DFT results

zirconium nitride (Fm3̄m), interstitial S diffusion, in its equilibrium configuration S kicks out a host N atom and occupies its site; PBEsol + harmonic transition-state theory on rescaled r²SCAN geometries and vibrations (remark: not checked against measurements; the lowest interstitial has a host atom off its site, which may take a high barrier to reach; in the undisturbed crystal it would dissolve less, bind to vacancies much more strongly and perhaps move faster; the small cell strains the interstitial, raising its energy; the small cell strains the saddle, raising its energy; a lower path may have been missed; most of the impurity would be trapped at vacancies, so a measured diffusivity would be lower); log₁₀ D (D in m²/s) at 100 °C: -52.0; log₁₀ D (D in m²/s) at 400 °C: -32.2; log₁₀ D (D in m²/s) at 800 °C: -23.0; Arrhenius activation energy Ea of diffusion at 400 °C: 3.30 eV; log10 D0 (D0 in m²/s, T = 400 °C): -7.4
regular near-interface Si-O bond for (100)-oriented orthorhombic Hf₀.₅Zr₀.₅O₂ on amorphous SiO₂, 0.6 Å into the amorphous SiO2 from interface 1, total charge 0, reaction: Si-O + HCl → Si-Cl + H-O; RPBE + transition-state theory with a kT/h prefactor (remark: one path at one site in one model; not checked against measurements); log10 of the forward rate constant (s⁻¹) from the ZPE-corrected barrier at 125 °C: -25.3; log10 of the forward rate constant (s⁻¹) from the ZPE-corrected barrier at 400 °C: -9.5; log10 of the ZPE-corrected reverse rate constant in s⁻¹ at 125 °C: -9.3; log10 of the ZPE-corrected reverse rate constant in s⁻¹ at 400 °C: 0.0
Au(111) slab, initially bare, with O surface coverage of 13.7 atoms per square nanometre, reaction 1/2 O2(g) → O(surface), 0.87 nm² surface cell; rev-vdW-DF2//r²SCAN+rVV10 (remark: r2SCAN+rVV10 missed its lab check; a rebuilt layer, which a real surface needn't reach); mean ΔE_rxn from zero up to this coverage: -0.12 eV; mean differential reaction energy over the coverage step from 10.3 per nm² to this coverage: 0.02 eV
interstitial Ta in organosilicate glass (SiCOH) with a CH3/Si ratio of 2/3, averaged over the lowest-energy site in each cell; r²SCAN+rVV10 on r²SCAN geometries (remark: not checked against measurements; the glass is a bond-switching model); charge-state transition level (+/2+) referenced to the VBM: 1.52 eV; charge-state transition level (0/+) referenced to the VBM: 3.40 eV